| compound | case | method | remark | result |
|---|---|---|---|---|
| amorphous InGaZnO4 cooled from the melt at 270 K/ps | O atom (neighbours Ga at 1.83 Å (which has 4 O), In at 2.10 Å (5 O), In at 2.30 Å (5 O)), defect-free, melt-quenched sample 3, broadened by 1 eV, energy scale aligned to the experimental peak of ZnO | r2SCAN with half a core hole | such values missed their lab check; a learned potential made the glass | photon energy at which the O K-edge absorption cross section first reaches 0.25 Mb 531.32 eV; center of mass of the O K-edge XAS spectrum between 528 and 548 eV 538.46 eV; energy of the 1st of 3 peaks in the oxygen K-edge X-ray absorption spectrum 533.2 eV; energy of the 2nd of 3 peaks in the O K-edge XANES 535.9 eV; O K-edge XANES peak position (peak 3 of 3) 538.8 eV |
| monoclinic HfO2 | aluminum–vacancy complex (Al_Hf–V_O), charge +2, spin 1/2, on the O site with 3 Hf at a mean 2.08 Å, about C1 symmetry, nucleus: Hf with 6 O at 2.02 to 2.18 Å, 2.13 Å from the atom with the most spin | PBEsol on HSE06 geometries | the isotropic part lacks core polarization | isotropic hyperfine coupling constant of ¹⁷⁷Hf -18.4 MHz; b(¹⁷⁷Hf) in A∥ = a + 2b -0.55 MHz |